Calculated properties

LAK on r²SCAN geometries predicts that an O atom (bonded to 1 Ga and 2 Zn; 2.51 Å from the defect) at an O vacancy (charge +2; the missing O was bonded to 1 In and 3 Zn; nearest metals Zn at 2.2 Å, In at 2.4 Å, Zn at 2.8 Å, Ga at 3.0 Å and Zn at 3.0 Å) in amorphous In-Ga-Zn oxide (In:Ga:Zn = 1:3:6) (remark: such values missed their lab check; a learned potential made the glass) has an electric quadrupole coupling constant C_Q of the O-17 nucleus of 3.16 MHz.
DFT (r2SCAN) predicts that an O atom (bonded to 3 In and 1 Zn at 2.07 to 2.18 Å) in amorphous InGaZnO4 (a-InGaZnO4) (no defects, quench #2) (remark: such values missed their lab check; a learned potential made the glass) has an electric quadrupole coupling constant C_Q of the O-17 nucleus of 2.10 MHz and an asymmetry ηQ of the quadrupole coupling tensor of 0.38.
HSE06 on r²SCAN geometries gives an O atom (bonded to 3 In and 1 Zn; 2.45 Å from the defect) at an O vacancy (charge +2; the missing O was bonded to 3 In and 1 Zn; nearest metals Zn at 2.3 Å, In at 2.3 Å, In at 2.4 Å, In at 2.7 Å and Zn at 3.1 Å) in amorphous In-Ga-Zn oxide (In:Ga:Zn = 10:1:1) (remark: such values missed their lab check; a learned potential made the glass) an electric quadrupole coupling constant C_Q of the O-17 nucleus of -4.28 MHz.
LAK on r²SCAN geometries gives an O atom (bonded to 1 In, 2 Ga and 1 Zn; 3.05 Å from the defect) at an O vacancy holding one H (charge -1; as H on metal; the missing O was bonded to 2 In and 1 Ga; nearest metals In at 1.7 Å, In at 1.8 Å, In at 2.1 Å, In at 3.0 Å and In at 3.6 Å) in amorphous indium gallium zinc oxide with an atomic ratio of In:Ga:Zn = 4:1:1 (remark: such values missed their lab check; a learned potential made the glass; it may ionize in a larger cell; metals trap two of the electrons, and in HSE06 such forms are almost never as stable as charge +1) an electric quadrupole coupling constant C_Q of the O-17 nucleus of 4.14 MHz.
HSE06 on r²SCAN geometries predicts that an O atom (bonded to 2 Ga and 1 Zn; 2.70 Å from the defect) at interstitial H (charge -1; as H on metal; nearest metals Ga at 1.6 Å, Zn at 2.0 Å, Ga at 2.6 Å, Ga at 2.9 Å and Ga at 3.0 Å) in amorphous indium gallium zinc oxide with an atomic ratio of In:Ga:Zn = 1:3:2 (remark: such values missed their lab check; a learned potential made the glass; usually not the lowest form at this charge) has an electric quadrupole coupling constant C_Q of the O-17 nucleus of 3.85 MHz.
HSE06 on r²SCAN geometries predicts that an O atom (bonded to 3 In; 2.47 Å from the defect) at interstitial H (charge -1; as a hydroxyl; nearest metals Ga at 2.3 Å, In at 2.7 Å, In at 2.7 Å, Zn at 3.1 Å and In at 3.2 Å) in amorphous indium gallium zinc oxide with an atomic ratio of In:Ga:Zn = 3:1:2 (remark: such values missed their lab check; a learned potential made the glass; metals trap two of the electrons, and in HSE06 such forms are almost never as stable as charge +1; includes a lasting rearrangement of the glass) has an electric quadrupole coupling constant C_Q of the O-17 nucleus of 5.51 MHz.
DFT (r2SCAN) predicts that an O atom (bonded to 2 In, 1 Ga and 1 Zn; 3.36 Å from the defect) at interstitial H (charge -1; as H on metal; nearest metals In at 1.8 Å, In at 2.3 Å, Zn at 2.4 Å, Zn at 3.0 Å and Zn at 3.1 Å) in amorphous In-Ga-Zn oxide (In:Ga:Zn = 2:1:1) (remark: such values missed their lab check; a learned potential made the glass; usually not the lowest form at this charge; the sign means little, as η is near 1) has an electric quadrupole coupling constant C_Q of the O-17 nucleus of -1.37 MHz and an asymmetry ηQ of the quadrupole coupling tensor of 1.
HSE06 on r²SCAN geometries predicts that an O atom (bonded to 2 In and 1 Zn; 2.67 Å from the defect) at an O vacancy (charge +2; the missing O was bonded to 4 In; nearest metals In at 2.3 Å, In at 2.3 Å, In at 2.6 Å, In at 2.6 Å and In at 3.3 Å) in amorphous In-Ga-Zn oxide (In:Ga:Zn = 4:2:3) (remark: such values missed their lab check; a learned potential made the glass) has an electric quadrupole coupling constant C_Q of the O-17 nucleus of 5.53 MHz.
HSE06 on r²SCAN geometries gives an O atom (bonded to 1 Ga and 3 Zn; 3.04 Å from the defect) at interstitial H (charge -1; as H on metal; nearest metals Zn at 1.7 Å, Zn at 1.9 Å, Zn at 2.3 Å, Zn at 2.8 Å and Zn at 3.0 Å) in amorphous ternary oxide containing gallium and zinc in a mole ratio of 1 to 1 (remark: such values missed their lab check; a learned potential made the glass; usually not the lowest form at this charge; includes a lasting rearrangement of the glass) an electric quadrupole coupling constant C_Q of the O-17 nucleus of -2.93 MHz.
LAK on r²SCAN geometries gives an O atom (bonded to 1 In, 1 Ga and 1 Zn; to 2 In, 1 Ga and 1 Zn without the defect; 2.15 Å from the defect) at an O vacancy (charge +2; the missing O was bonded to 2 In, 1 Ga and 1 Zn; nearest metals Zn at 2.1 Å, In at 2.5 Å, In at 2.5 Å, Ga at 2.7 Å and In at 3.5 Å) in amorphous indium gallium zinc oxide with an atomic ratio of In:Ga:Zn = 3:1:1 (remark: such values missed their lab check; a learned potential made the glass; includes a lasting rearrangement of the glass) an electric quadrupole coupling constant C_Q of the O-17 nucleus of 4.56 MHz.
HSE06 on r²SCAN geometries gives an O atom (bonded to 3 Ga; 2.85 Å from the defect) at an O vacancy holding two H (charge 0; as two H on metals; the missing O was bonded to 3 Ga; nearest metals Ga at 1.6 Å, Ga at 1.8 Å, Ga at 2.7 Å, Ga at 2.8 Å and Ga at 3.4 Å) in amorphous Ga2O3 (a-Ga2O3) (remark: such values missed their lab check; a learned potential made the glass) an electric quadrupole coupling constant C_Q of the O-17 nucleus of 6.48 MHz.
DFT (r2SCAN) gives an O atom (bonded to 2 In, 1 Ga and 1 Zn; 2.76 Å from the defect) at an O vacancy (charge 0; the missing O was bonded to 2 Ga and 1 Zn; nearest metals Ga at 1.4 Å, Ga at 1.7 Å, Zn at 2.0 Å, Zn at 3.0 Å and In at 3.2 Å) in amorphous In-Ga-Zn oxide (In:Ga:Zn = 2:1:2) (remark: such values missed their lab check; a learned potential made the glass) an electric quadrupole coupling constant C_Q of the O-17 nucleus of -2.69 MHz and an asymmetry ηQ of the quadrupole coupling tensor of 0.85.
LAK on r²SCAN geometries gives an O atom (bonded to 3 In; 3.06 Å from the defect) at an O vacancy (charge +2; the missing O was bonded to 1 In and 2 Zn; nearest metals In at 2.4 Å, Zn at 2.4 Å, Zn at 2.7 Å, In at 3.6 Å and In at 3.7 Å) in amorphous ternary oxide containing indium and zinc in a mole ratio of 5 to 1 (remark: such values missed their lab check; a learned potential made the glass) an electric quadrupole coupling constant C_Q of the O-17 nucleus of 5.14 MHz.
HSE06 on r²SCAN geometries predicts that an O atom (bonded to 3 Ga; 2.10 Å from the defect) at an O vacancy holding two H (charge +2; as one H on metal and a hydroxyl; the missing O was bonded to 3 Ga; nearest metals Ga at 1.6 Å, Ga at 2.0 Å, Ga at 2.7 Å, Ga at 3.4 Å and Ga at 3.4 Å) in amorphous ternary oxide containing gallium and zinc in a mole ratio of 2 to 1 (remark: such values missed their lab check; a learned potential made the glass; includes a lasting rearrangement of the glass) has an electric quadrupole coupling constant C_Q of the O-17 nucleus of 5.90 MHz.
LAK on r²SCAN geometries gives an O atom (bonded to 2 In and 2 Zn; 3.18 Å from the defect) at an O vacancy holding one H (charge -1; as H on metal; the missing O was bonded to 4 In; nearest metals In at 1.9 Å, In at 2.2 Å, In at 2.3 Å, In at 2.7 Å and Zn at 2.9 Å) in amorphous ternary oxide containing indium and zinc in a mole ratio of 1 to 2 (remark: such values missed their lab check; a learned potential made the glass; it may ionize in a larger cell; metals trap two of the electrons, and in HSE06 such forms are almost never as stable as charge +1; the sign means little, as η is near 1) an electric quadrupole coupling constant C_Q of the O-17 nucleus of 1.95 MHz.
HSE06 on r²SCAN geometries predicts that an O atom (bonded to 2 In and 2 Zn; 2.42 Å from the defect) at an O vacancy (charge +2; the missing O was bonded to 4 In; nearest metals In at 1.7 Å, In at 2.1 Å, In at 2.3 Å, In at 2.5 Å and Zn at 3.2 Å) in amorphous In-Ga-Zn oxide (In:Ga:Zn = 5:1:6) (remark: such values missed their lab check; a learned potential made the glass; includes a lasting rearrangement of the glass) has an electric quadrupole coupling constant C_Q of the O-17 nucleus of 2.02 MHz.